Computed values

At the r2SCAN level, the 14H-silicon carbide(10-10) surface (Si2C2 (out of Si5C5) termination above Si4C4 (out of Si5C5) and Si4C4, from the bulk band edges) shows an electron affinity (EA) of 3.75 eV. In the lab, SiC (4H, P63mc) shows an electron affinity of 3.2 eV.

According to HSE06, the BaAgP(0001) surface (space group P63/mmc, No. 194) (half a plane of Ba termination above AgP, from the bulk band edges) (remark: The ionisation energy lies outside the usual range, so it may be wrong) has an electron affinity (EA) of 0.36 eV.

At the r2SCAN level, the AgPdGaO4(110) surface (space group Imma, No. 74) (half a plane of Ag termination above 2 O, from the bulk band edges) shows an electron affinity (EA) of 5.22 eV.

At the r2SCAN level, the tribarium silicate(100) surface (space group I4/mcm, No. 140) (Ba termination above 2 O, from the bulk band edges) shows an electron affinity (EA) of -0.65 eV.

According to r2SCAN+rVV10, the Na2AuBi(310) surface (space group Cmcm, No. 63) (Bi termination above Na, from the bulk band edges) has an electron affinity (EA) of 3.12 eV.

At the r2SCAN level, the ordered MgSe0.8S0.2(010) surface (space group Immm, No. 71) (Mg5Se4S termination above Mg5Se4S, from the bulk band edges) shows an electron affinity (EA) of 2.68 eV.

According to r2SCAN+rVV10, the (110) surface of ZrSe3 (space group Cmcm) (ending in Se over Se and Zr, from the bulk band edges) has an electron affinity (EA) of 4.67 eV.

According to r2SCAN, the TiSn2O6(101) surface (space group P42/mnm, No. 136) (O termination above Ti, from the bulk band edges) has an electron affinity (EA) of 5.56 eV.

According to r2SCAN, the Ru2Ge3(100) surface (space group P-4c2, No. 116) (Ge termination above Ge and 2 Ru, from the bulk band edges) has an electron affinity (EA) of 4.15 eV.

According to HSE06, the BaCa2Sb2(0001) surface (space group P-3m1, No. 164) (Ca termination above Sb, from the bulk band edges) has an electron affinity (EA) of 1.64 eV.

At the HSE06 level, the barium trisulfide(001) surface (space group P21212, No. 18) (S termination above S and BaS, from the bulk band edges) shows an electron affinity (EA) of 4.20 eV.

According to r2SCAN, the ordered Hf0.875Zr0.125O2(001) surface (space group P1, No. 1) (2 O termination above 2 O, 2 Hf and HfZr, from the bulk band edges) has an electron affinity (EA) of 3.11 eV.